First-principles data

Formula, System, Theory, Remark, "Upper-bound log10 k(p→∞) at 200 °C, with k in s⁻¹", "Upper-bound log10 k(p→∞) at 300 °C, with k in s⁻¹", "Upper-bound log10 k(p→∞) at 400 °C, with k in s⁻¹"
gas-phase reaction CoCp(CO)(thf) → CoCp(thf) + CO, thf: tetrahydrofuran, a collision-limit estimate on PBE0-D3(BJ), not checked against measurements; the functionals disagree widely; a ground state's spin is unsure, 2.1, 4.9, 6.9